diamond cubic Si in Fd-3m, Pt on Si's site next to Zn on Si's site, charge -1, spin 1/2, about Cs symmetry, nucleus: Si with 1 Pt at 2.32 Å and 3 Si at 2.35 to 2.39 Å, 2.32 Å from the atom with the most spin, mean of 2 alike
functional: PBEsol on HSE06 geometries
remark: sensitive to the k-mesh; rough, as it's sensitive to the k-mesh; the isotropic part lacks core polarization
isotropic ²⁹Si hyperfine coupling a: -6.61 MHz
axial ²⁹Si hyperfine coupling b (A∥ = a + 2b): -2.52 MHz

monoclinic ZrO2, substitutional Ge impurity at the Zr site adjacent to a substitutional Ti impurity at the Zr site (Ge_{Zr}–Ti_{Zr}), most stable configuration of each charge state
functional: DD-r²SCAN
remark: not checked against measurements
relaxation volume (charge -2, Fermi level at the valence band top): 7.0 Å³
relaxation volume (charge -2, Fermi level at the conduction band bottom): 6.4 Å³
slope of the formation energy with tensile biaxial strain in the (001) plane (charge -2, Fermi level at the valence band top): -54 meV/%
slope of the formation energy with tensile strain under uniaxial stress along [100] (charge -2, Fermi level at the valence band top): -125 meV/%

Rh in Fm-3m, step along [1-12] on the (110) surface, unreconstructed, one layer high, from the vicinal (5 3 -1) surface with terraces 4.4 Å wide, for the Rh atom with 8 neighbours within 3.20 Å
functional: PBEsol
outward displacement from the bulk site (normal to the vicinal surface): -0.08 Å
mean change in its bond lengths from the bulk: -1.4 %
centre of its occupied d states (relative to the Fermi level): -2.50 eV

Hf(NEtMe)4 adsorbed on bare GaAs(110), coverage 0.55 per nm², intact
functional: RPBE-D3//r²SCAN+rVV10
remark: the same calculation in r2SCAN+rVV10 missed its lab check
adsorption energy (negative if bound): -1.31 eV

the gas-phase protolysis WBr5 + (CH3)3CNH2 → W((CH3)3CNH)Br4 + HBr
functional: ωB97X-D3(BJ)
reaction entropy at 298 K and 1 bar: -25.7 J/(mol K)
zero-point contribution to the reaction enthalpy: -13.1 kJ/mol

a-Ti30W45N25, melt-and-quench method
functional: r²SCAN on PBEsol geometries
remark: its elements have begun to separate, so it may depend on the cell's size; a learned potential made the glass
density of states at the Fermi level: 0.55 states/(eV atom)

thermal ALD of ScSi on Sc/Si-terminated ScSi(010) (axes c < a < b) from Sc(acac)3, then SiHCl3, then H2, doses: 10 Pa for 2 s then 100 Pa for 10 s then 100 Pa for 10 s, with 5 s purges, acac: acetylacetonate
functional: a mean-field microkinetic model on RPBE//rev-vdW-DF2 (worse than guessing on published processes)
remark: this model missed its lab check; the model has no silicide that is richer in Si; the precursor already loosens a ligand as it lands; the model has no sink for the precursor's carbon, so any that stays limits growth; some by-products' volatility is assumed; saturation is unsure, as dense layers rebuild the surface; no growth of ScSi, with solid SiC favoured; that may be false, as this functional puts deposition too far uphill
net Sc growth per cycle (100 °C): 0.00 atoms/nm²
net Sc growth per cycle (200 °C): 0.00 atoms/nm²
net Sc growth per cycle (300 °C): 0.00 atoms/nm²

a-LaAlO3, one Ne atom, at one cell's bottleneck, in a ring of 1 Al, 3 La and 4 O atoms, centred 1.43 Å from the nearest atom of the undisturbed glass, closest contact Ne to O 2.36 Å
functional: r²SCAN+rVV10
remark: a learned potential made the glass; bonds of the glass change; the top is approximate, as no saddle converged
length of the hop over the barrier: 4.4 Å
largest net move of an atom of the glass in the hop over the barrier: 0.4 Å
barrier of that single hop from its shallower side (at coarser settings): 1.14 eV
barrier of that single hop from its deeper side (at coarser settings): 1.60 eV

interstitial Co in amorphous Ta3N5, cell average, taking the minimum-energy configuration from each cell
functional: DD-PBE0 on r²SCAN geometries
remark: not checked against measurements; a learned potential made the glass; an electronic state is unsure
transition level above valence band (+3/+2): 0.90 eV

amorphous indium-gallium oxide (2:1 In:Ga), mean spectrum of 8 random O atoms, quenched sample no. 1, free of defects, convolved with a 1 eV broadening function, energies calibrated on the observed peak of ZnO
functional: LAK with a full core hole on r²SCAN geometries
remark: not checked against measurements; a learned potential made the glass
peak cross-section of the O K-edge absorption (1st of 3 peaks): 0.89 Mb
peak cross-section of the O K-edge absorption (2nd of 3 peaks): 0.81 Mb
peak cross-section of the O K-edge absorption (3rd of 3 peaks): 0.36 Mb

a-Ru50Ta50, melt-and-quench method
functional: LDA on PBEsol geometries
remark: a learned potential made the glass
density of states at the Fermi level: 0.77 states/(eV atom)

the reaction Ru(cymene)(chd)* → Ru(cymene)* + chd* on Ru(10-15) precovered with 5.9 NH per nm², 1.69 nm² cell, chd: 1,3-cyclohexadiene, cymene: p-cymene
functional: r²SCAN+rVV10//rev-vdW-DF2
remark: the same calculation in rev-vdW-DF2 missed its lab check on clean surfaces' barriers; the layer rearranges into a higher form than its reference, and a lower one may exist; an adsorbate's ring lies on the surface, and has nearly left its metal; an adsorbed state may be short-lived; the search may have missed a lower arrangement of the layer
activation barrier from the adsorbed reactant: 0.32 eV